{"formula": "unsupported 10-cation-layer (111) slab cleaved from ferroelectric o-HfO2 (Pca21)", "case": "polarization along c, per 45 Å² cell: 4 H2O on each side, 1 H⁺ removed from the positive side and added to the negative side", "xc": "r2SCAN+rVV10", "remark": "not checked against measurements; some molecules are loosely bound and turn easily; sensitive to the arrangement of H", "vacuum level at the polarization's positive face minus that at its negative face [eV]": 1.32, "change in ionisation energy from the bare film (from the bulk band edge, mean of both faces) [eV]": -1.66}